Task: estimate the MACE-MPA-0 (machine-learned potential) result for C15 NaPt₂ (at a pressure of 2.5 GPa).
Answer: G_Hill 62.99 GPa, VRH Young's modulus 163.7 GPa, elastic stiffness constant C11 196.5 GPa, elastic stiffness constant C12 105.4 GPa, elastic stiffness constant C44 78.33 GPa and ν_H 0.299